Ge3SSeTe4 (space group P3m1, no. 156), same cell size and shape as Hf3SSeTe4
functional: rev-vdW-DF2
calculated electronic band gap: 0.00 eV

ZnSnBi2 (space group I-42d), -0.75% uniaxial strain along [001]
functional: LDA
calculated electronic band gap: 0.00 eV

ordered NiAl$_{0.5}$Ga$_{0.5}$ (space group P4/mmm, #123)
functional: r2SCAN
calculated electronic band gap: 0.00 eV

ZnCdGeO$_4$ (space group Pmc2$_1$, #26)
functional: r2SCAN
calculated electronic band gap: 0.37 eV

ordered Ba$_{0.5}$Ca$_{0.5}$ (space group Pmmn, #59), in the BaSr lattice
functional: HSE12s
calculated electronic band gap: 0.00 eV

potassium cadmium lead oxide (K$_2$CdPbO$_4$) (space group I$\bar{4}$2m, #121)
functional: CAM-B3LYP+SOC
calculated electronic band gap: 5.16 eV

ordered ZrS$_{1.5}$Te$_{0.5}$ (space group P3m1, #156), -1% isotropic strain within the (0001) plane
functional: HSE06
calculated electronic band gap: 0.00 eV

rock-salt InP (space group Fm$\bar{3}$m, #225), -1% isotropic strain within the (110) plane
functional: HSE06
calculated electronic band gap: 0.00 eV
measured: unstrained InP (F-43m): band gap = 1.3 eV (300 K)

intermetallic Ag$_5$Sn (space group R32, #155)
functional: r2SCAN-L
calculated electronic band gap: 0.00 eV

lithium strontium lead arsenide (Li$_2$SrPbAs$_2$) (space group P$\bar{3}$m1, #164)
functional: HSE06
calculated electronic band gap: 0.74 eV

beryllium mercury sulfide (BeHg$_3$S$_4$) (space group P$\bar{4}$3m, #215)
functional: HSE06
calculated electronic band gap: 1.20 eV

Al2NP (space group Pmc21), -3% biaxial strain in the (010) plane, other dimensions held
functional: MN12-L
calculated electronic band gap: 1.25 eV

AgCd2AlS4 (space group I-42m)
functional: AK13
calculated electronic band gap: 2.86 eV

ordered Ba$_{0.25}$Sr$_{0.75}$O (space group Pm$\bar{3}$m, #221)
functional: HSE06
calculated electronic band gap: 3.92 eV

intermetallic Ir$_5$Pt$_3$ (space group P4/mmm, #123)
functional: PBEsol+SOC
calculated electronic band gap: 0.00 eV

Cu3Au-type Mn$_3$Ge, +2% isotropic strain within the (001) plane
functional: HSE06
calculated electronic band gap: 0.00 eV
measured: unstrained Mn3Ge (phase not stated): band gap = 0 eV (a metal, no gap)

Y$_2$LaNO$_2$ (space group P$\bar{3}$m1, #164)
functional: r2SCAN+SOC
calculated electronic band gap: 0.00 eV

zirconium selenide (ZrSe$_3$) (space group P2$_1$/m, #11), +3% isotropic strain within the (001) plane
functional: r2SCAN+D3(BJ)
calculated electronic band gap: 0.89 eV
measured: unstrained ZrSe3 (ZrSe3 type, P21/m): optical gap = 1.25 eV

ordered Cs$_{0.25}$Rb$_{0.25}$Li$_{0.5}$Br (space group Amm2, #38)
functional: DD-RSH-CAM
calculated electronic band gap: 7.57 eV

MoPt2-type Pt$_2$W, uniaxial [100] strain of -1.5%
functional: PBEsol
calculated electronic band gap: 0.00 eV

rutile-type ZrO$_2$
functional: HSE06
calculated electronic band gap: 5.25 eV
measured: ZrO2 (phase not stated): band gap = 5.8 eV (indirect)

intermetallic Ir$_3$Co (space group Pm$\bar{3}$m, #221)
functional: HSE06
calculated electronic band gap: 0.00 eV

Pt2CuZn (space group Pmmm)
functional: TM
calculated electronic band gap: 0.00 eV

CaPbO3 (space group R-3), on the lattice of CaSnO3
functional: PBE0
calculated electronic band gap: 4.16 eV

TaRhAl (space group Imma)
functional: HSE06
calculated electronic band gap: 0.00 eV

Rb$_2$TeO$_4$ (space group I$\bar{4}$2m, #121)
functional: PBEsol
calculated electronic band gap: 2.99 eV

HgNa$_2$SiSe$_4$ (space group I$\bar{4}$2m, #121)
functional: r2SCAN+D3(BJ)-ATM
calculated electronic band gap: 1.05 eV

InAl3Sb4 (space group P3m1), +3% biaxial strain in the (11-20) plane
functional: HSE06
calculated electronic band gap: 0.88 eV

intermetallic HfZrNiGa$_3$ (space group R3m, #160)
functional: HSE12s
calculated electronic band gap: 0.00 eV

Mg2Cd2HgTe5 (space group R3m), at 4.5 GPa
functional: HSE06
calculated electronic band gap: 1.58 eV

ordered SbSeBr$_{0.75}$Cl$_{0.25}$ (space group P3m1, #156)
functional: HSE03
calculated electronic band gap: 1.30 eV

SiSeS (space group I2$_1$2$_1$2$_1$, #24)
functional: LDA
calculated electronic band gap: 2.19 eV